When an interstitial N atom in ZnGaInO$_4$ (space group P2/m) (Ga and Zn ordered in rows, charge 0, C1 but nearly Cs symmetry, local vibrational mode: the highest of 2, mainly a stretch of O-N) is calculated with DFT (r2SCAN) (remark: its lab check passed, but had no case like this), the harmonic ¹⁴N → ¹⁵N isotope shift for the defect N atom is -20.1 cm-1 and the harmonic wavenumber shift Δν for ¹⁸O-for-¹⁶O substitution at one oxygen atom 1.35 Å from the defect's nitrogen is -31.2 cm-1.
When a defect pair of a B-on-Ga substitution and a F-on-N substitution in GaN (charge 0, C3v symmetry, local vibrational mode: the 4th highest of 5, 2-fold degenerate, in a phonon gap) is calculated with DFT (r2SCAN) (remark: its lab check passed, but had no case like this), the isotopic shift Δν in the harmonic approximation (¹⁰B relative to ¹¹B at the B atom of the defect) is 3.7 cm-1.
We ran DFT (r2SCAN) on a defect pair of a Si-on-Hf substitution and a Zr-site vacancy in ordered Hf$_{0.5}$Zr$_{0.5}$O$_2$ (space group Pc) (polar orthorhombic phase, Hf and Zr in alternate (001) planes, charge -4, C1 symmetry, local vibrational mode: the 3rd highest of 4, mostly of atoms other than the defect's Si) (remark: its lab check passed, but had no case like this) and found that its Δω$_{harm}$ (²⁸Si→³⁰Si at defect Si) is -1.6 cm-1.
We ran DFT (r2SCAN) on a defect pair of an interstitial O atom and an interstitial O atom in Si (charge 0, Cs symmetry, local vibrational mode: the 2nd highest of 4, an asymmetric Si-O-Si stretch) and found that its change in harmonic vibrational wavenumber when oxygen-18 replaces both oxygen-16 atoms of the defect is -44.7 cm-1.
We ran DFT (r2SCAN) on a defect pair of a native C interstitial and an interstitial H atom in 4H-SiC (4H polytype, charge 0, Cs symmetry, local vibrational mode: the highest of 7, mainly a stretch of C-H) and found that its harmonic frequency shift on replacing the defect's hydrogen with deuterium is -783.2 cm-1, its H/D wavenumber ratio in the harmonic approximation on deuteration of the defect is 1.367 and its change in harmonic wavenumber when the defect's carbon-12 atom is replaced by carbon-13 is -7.5 cm-1.
When a defect pair of a C-on-Si substitution and a Hf-on-Si substitution in beta-Si$_3$N$_4$ (charge -3, C1 symmetry, local vibrational mode: the highest of 2 found about its light atoms, mainly a stretch of N-C) is calculated with DFT (r2SCAN) (remark: the defect has a further local mode, which wasn't calculated), the change in harmonic wavenumber when the defect's carbon-12 atom is replaced by carbon-13 is -28.7 cm-1 and the harmonic wavenumber shift Δν for ¹⁵N-for-¹⁴N substitution at one nitrogen atom 1.38 Å from the defect's carbon is -12.3 cm-1.
We ran DFT (r2SCAN) on Si on Y's site in cubic Y2O3 (space group Ia-3) (charge +1, C2 symmetry, local vibrational mode: the highest of 4) (remark: its lab check passed, but had no case like this) and found that its Δω$_{harm}$ (²⁸Si→³⁰Si at defect Si) is -12.1 cm-1.
We ran DFT (r2SCAN) on an interstitial H atom in monoclinic HfO$_2$ (space group P2$_1$/c) (charge -1, C1 symmetry, local vibrational mode: the highest of 3) and found that its harmonic frequency shift on replacing the defect's hydrogen with deuterium is -436.7 cm-1 and its H/D wavenumber ratio in the harmonic approximation on deuteration of the defect is 1.397.
When a defect pair of a C-on-Si substitution and a N-on-O substitution in α-quartz SiO$_2$ (space group P3$_2$21) (charge -1, C1 symmetry, local vibrational mode: the 3rd highest of 4, in a phonon gap) is calculated with DFT (r2SCAN) (remark: its lab check passed, but had no case like this; the structure may be metastable in r2SCAN), the harmonic ¹⁴N → ¹⁵N isotope shift for the defect N atom is -1.9 cm-1 and the change in harmonic wavenumber when the defect's carbon-12 atom is replaced by carbon-13 is -4.2 cm-1.
We ran DFT (r2SCAN) on a defect pair of a Na-on-Zn substitution and an interstitial H atom in ZnO (charge 0, Cs symmetry, local vibrational mode: the highest of 4, mainly a stretch of O-H) and found that its harmonic frequency shift on replacing the defect's hydrogen with deuterium is -973.4 cm-1, its H/D wavenumber ratio in the harmonic approximation on deuteration of the defect is 1.374 and its harmonic wavenumber shift Δν for ¹⁸O-for-¹⁶O substitution at one oxygen atom 0.97 Å from the defect's hydrogen is -11.6 cm-1.
We ran DFT (r2SCAN) on a defect pair of an interstitial H atom and an interstitial H atom in alpha-Al$_2$O$_3$ (space group R$\bar{3}$c) (charge 0, Ci symmetry, local vibrational mode: the 2nd highest of 5, mainly a rattling of the whole H2 molecule) and found that its Δω$_{harm}$ (H → D at both defect H atoms) is -327.1 cm-1 and its H/D wavenumber ratio in the harmonic approximation on deuteration of both of the defect's hydrogen atoms is 1.347.
When a defect pair of a Be-on-In substitution and an interstitial H atom in InP (charge 0, C3v symmetry, local vibrational mode: the 2nd highest of 7 found about its light atoms, 2-fold degenerate) is calculated with DFT (r2SCAN) (remark: further local modes may be missing), the harmonic frequency shift on replacing the defect's hydrogen with deuterium is -3.9 cm-1 and the H/D wavenumber ratio in the harmonic approximation on deuteration of the defect is 1.007.
When C on O's site in bixbyite In2O3 (space group Ia-3) (charge +2, C1 symmetry, local vibrational mode: the highest of 3, mainly a stretch of O-C) is calculated with DFT (r2SCAN) (remark: its lab check passed, but had no case like this), the change in harmonic wavenumber when the defect's carbon-12 atom is replaced by carbon-13 is -35.1 cm-1 and the harmonic wavenumber shift Δν for ¹⁸O-for-¹⁶O substitution at one oxygen atom 1.27 Å from the defect's carbon is -28.8 cm-1.
When an interstitial C atom in Ge (at the measured lattice, charge +1, C2v symmetry, local vibrational mode: the 2nd highest of 2) is calculated with DFT (r2SCAN), the change in harmonic wavenumber when the defect's carbon-12 atom is replaced by carbon-13 is -26.4 cm-1.
We ran DFT (r2SCAN) on a defect pair of an O-site vacancy and an interstitial H atom in HfSiO$_4$ (space group I4$_1$/amd) (charge +1, Cs symmetry, local vibrational mode: the highest of 2, mainly a stretch of Si-H) (remark: the H fills the vacancy; rough, as the stretch pulls hard on its neighbours) and found that its harmonic frequency shift on replacing the defect's hydrogen with deuterium is -580.9 cm-1 and its H/D wavenumber ratio in the harmonic approximation on deuteration of the defect is 1.397.
When interstitial C in zinc-blende SiGe (space group F-43m) (an ordered alloy, charge 0, C2v symmetry, local vibrational mode: the 2nd highest of 3, mainly a stretch of Ge-C) is calculated with DFT (r2SCAN), the change in harmonic wavenumber when the defect's carbon-12 atom is replaced by carbon-13 is -27.1 cm-1.
We ran DFT (r2SCAN) on a defect pair of a Hf-on-Zr substitution and an interstitial H atom in monoclinic ZrO$_2$ (space group P2$_1$/c) (charge -1, C1 symmetry, local vibrational mode: the highest of 3) and found that its harmonic frequency shift on replacing the defect's hydrogen with deuterium is -407.1 cm-1 and its H/D wavenumber ratio in the harmonic approximation on deuteration of the defect is 1.393.